Computed values

[PBE0-D3(BJ)/SMD//B3LYP-D4] aqueous-phase Si-N cleavage by HF + H3PO4 in Si(NH2)F2-NHSiH3 (SiN cluster model), 3 further explicit waters, etchant at 1 mol/L, its parts already together, associative path (remark: this method missed its lab check; the change with temperature is unreliable; probably overstates the barrier, as another protonated group would leave first; ωB97M-V's Si-N barriers are far below those from measured etch rates): common logarithm of the transition-state theory (TST) rate per bond per second with 1 molar pre-associated etchant at 80 °C = 0.7, common logarithm of the transition-state theory (TST) rate per bond per second with 1 molar pre-associated etchant at 160 °C = 3.1
[ωB97M-V/C-PCM//B3LYP-D4] rupture of the Si–N linkage upon H2F3⁻ attack on Si(NH2)(OH)2–NHSiH3 (a molecular model of silicon nitride) in aqueous media, 3 further explicit waters, etchant at 1 mol/L, associative path (remark: this method missed its lab check; the change with temperature is unreliable; probably overstates the barrier, as another protonated group would leave first; ωB97M-V's Si-N barriers are far below those from measured etch rates): log10 of the Eyring rate constant per bond (s⁻¹) at 80 °C and 1 M etchant = 6.4
[ωB97M-V/C-PCM//B3LYP-D4] the aqueous cleavage of the In-N bond of In(OH)2(H2O)-NHIn(OH)2(H2O) (a cluster model of InN) by HCl, 3 further explicit waters, etchant at 1 mol/L, its parts already together, a path on which the metal first binds the new group (remark: this method missed its lab check; the change with temperature is unreliable; the metal has fewer neighbors than in many solids, so may react far more easily than its film; the metal may hold too few waters; ωB97M-V's barriers on metals are below measured ones; forms with a further bridge, which can be much lower, were left out): common logarithm of the transition-state theory (TST) rate per bond per second with 1 molar pre-associated etchant at 80 °C = 3.4
[LC-ωPBE-D3(BJ)/SMD//B3LYP-D4] the aqueous oxidation of the Ge-Ge bond of GeH3-GeH3 (a cluster model of germanium) by ClO⁻, 3 further explicit waters, etchant at 1 mol/L, one-step oxidation (remark: this method missed its lab check; the change with temperature is unreliable; only the oxidant's O transfer was searched, and its Cl transfer may be much faster; ωB97M-V's barriers for Ge and SiGe are far above those from measured etch rates): log10 of the Eyring rate constant per bond (s⁻¹) at 80 °C and 1 M etchant = -12.4
[LC-ωPBE-D3(BJ)/SMD//B3LYP-D4] water-induced Si–N bond scission in aqueous SiF3-NHSi(CH3)3 (a molecular model of SiCN), 3 further explicit waters, in pure water, associative path (remark: this method missed its lab check; the change with temperature is unreliable; rough, as its top isn't a saddle; ωB97M-V's Si-N barriers are far below those from measured etch rates): log10 of the per-bond transition state theory rate in s⁻¹ at 80 °C in pure H2O = 7.1, log10 of the per-bond transition state theory rate in s⁻¹ at 160 °C in pure H2O = 6.6
[PBE0-D3(BJ)/SMD//B3LYP-D4] OH⁻-induced splitting of Si(OH)3-N(CH3)SiH3 (SiCN model cluster) at its Si–N bond under aqueous conditions, 3 further explicit waters, etchant at 1 mol/L, associative path (remark: this method missed its lab check; the change with temperature is unreliable; ωB97M-V's Si-N barriers are far below those from measured etch rates): log10 of the Eyring rate constant per bond (s⁻¹) at 80 °C and 1 M etchant = 2.6
[PBE0-D3(BJ)/SMD//B3LYP-D4] OH⁻-induced splitting of GaF2(H2O)-NHGa(OH)2(H2O) (GaN model cluster) at its Ga–N bond under aqueous conditions, 3 further explicit waters, etchant at 1 mol/L, hydrolysis (remark: this method missed its lab check; the change with temperature is unreliable; the metal has fewer neighbors than in many solids, so may react far more easily than its film; the metal may hold too few waters; ωB97M-V's barriers on metals are below measured ones; forms with a further bridge, which can be much lower, were left out): log10 of the Eyring rate constant per bond (s⁻¹) at 80 °C and 1 M etchant = 5.5
[ωB97M-V/C-PCM//B3LYP-D4] aqueous Sn-O scission with H2O2 as the etching species (no O-O cleavage, Sn(OH)2F-OSn(OH)3 cluster for SnO2), 3 further explicit waters, etchant at 1 mol/L, a path on which the metal first binds the new group (remark: this method missed its lab check; the change with temperature is unreliable; the metal has fewer neighbors than in many solids, so may react far more easily than its film; the metal may hold too few waters; ωB97M-V's barriers on metals are below measured ones; forms with a further bridge, which can be much lower, were left out): log10 of the Eyring rate constant per bond (s⁻¹) at 80 °C and 1 M etchant = 4.1